Simulation summary

WTi2S5Te (P3m1); rVV10+SOC; density of states within about 0.2 eV of the Fermi energy: 0.649 states/eV per atom; maximum spin magnetic moment on a single atom: 0.059 μ_B; largest magnitude of the atomic orbital moment μ_L: 0.005 μ_B
ScCdNi4 (No. 216), -1% [001] uniaxial strain; GGA-PBEsol; density of states within about 0.2 eV of the Fermi energy: 0.684 states/eV per atom; elastic strain energy: 0.709 meV per atom; uniaxial stress σ (positive in tension): -1.753 GPa
Ta2VCN2 (Pm); HSE06 hybrid DFT; density of states within about 0.2 eV of the Fermi energy: 0.193 states/eV per atom
WPtAu (No. 129); WC; density of states within about 0.2 eV of the Fermi energy: 0.439 states/eV per atom
WMoRuCu (No. 25); HSE06 hybrid DFT; density of states within about 0.2 eV of the Fermi energy: 0.551 states/eV per atom; ⟨v_F⟩: 5.140 10⁵ m/s; isotropic shear modulus μ (Hill approximation): 80.80 GPa; modulus of elasticity (Hill average): 221.1 GPa; ν (Hill average): 0.368; polycrystalline longitudinal sound velocity: 5.431 km s⁻¹
Nb4Pt (No. 69); r²SCAN+SOC; density of states within about 0.2 eV of the Fermi energy: 1.036 states/eV per atom
CaY2SnN (No. 123); r2SCAN meta-GGA; density of states within about 0.2 eV of the Fermi energy: 0.396 states/eV per atom; Drude plasma energy ħω_p averaged over directions: 3.288 eV; bare in-plane plasma frequency ω_p,ab: 3.272 eV; Drude ħω_p (c-axis component): 3.320 eV; ρ × λ (directional average): 22.39 10⁻¹⁶ Ω m²; ρλ perpendicular to the c-axis: 21.98 10⁻¹⁶ Ω m²
Cu7Ge (No. 225); HISS+SOC; density of states within about 0.2 eV of the Fermi energy: 0.220 states/eV per atom